DFT results

Formula, Case, Method, Remark, Binding energy relative to separate adsorbed clusters of 3 and 2 atoms (positive if bound) [eV]
Rh_5 cluster on α-cristobalite SiO2(101) (4.9 NH2/nm²), "most stable configuration found, no reaction with the surface", rev-vdW-DF2, "the same calculation in r2SCAN+rVV10 missed its lab check; rests on an intact structure that is metastable against reacting with the surface; the surface is metastable, as it has a lower form", 2.08
5-atom Mn nanocluster on the clean (10-10) face of wurtzite-type ZnO, "most stable configuration found, no reaction with the surface", r2SCAN+rVV10, this method missed its lab check; rests on an intact structure that is metastable against reacting with the surface; the flat form isn't level, 0.21
a 5-atom Nb cluster on bare GaN(10-10), "lowest form found, unreacted with the surface", rev-vdW-DF2, "the same calculation in r2SCAN+rVV10 missed its lab check; a larger cell may hold a lower, longer shape; rests on an intact structure that is metastable against reacting with the surface", 1.51
"titanium cluster containing 5 atoms, supported on rhodium(111)", "most stable configuration found, no reaction with the surface", RPBE, "the same calculation in r2SCAN+rVV10 missed its lab check; a larger cell may hold a lower, longer shape; rests on an intact structure that is metastable against reacting with the surface", -0.96
W_5 cluster on the clean α-MoO3(010) surface, "most stable configuration found, no reaction with the surface", r2SCAN+rVV10, this method missed its lab check; may include a change of the surface itself; an atom lies within the surface; includes a change of depth between the clusters; a much lower form may have been missed; rests on an intact structure that is metastable against reacting with the surface, -0.22
supported Pd_5 cluster on the θ-TaN(0001) surface with a complete NH layer in the next N positions, "most stable configuration found, no reaction with the surface", r2SCAN+rVV10, this method missed its lab check; rests on an intact structure that is metastable against reacting with the surface; the program warned about an electronic state; the slab's magnetism may be an artefact; an idealized termination, 2.84